O vacancy with added H near the interface of orthorhombic Hf0.5Zr0.5O2(100) on amorphous SiO2, in o-Hf0.5Zr0.5O2, 0.3 Å away from interface 1 / HSE (remark: one site in one model; the passivant doesn't stay bonded at the defect; includes a wider rearrangement of the stack; its depth differs with its charge; this method missed its lab check) / trap level Et(+3/+1) referenced to EV of orthorhombic Hf0.5Zr0.5O2 3.54 eV